Calculated properties

orthorhombic La2YMn3P3O3 [No. 67] / r²SCAN / formation energy: -2.22 eV per atom